Q: What does G₀W₀@r2SCAN give for SrCa4O5 (space group R-3m, rhombohedral)?
A: The calculated fundamental band gap from G₀W₀ is 6.07 eV.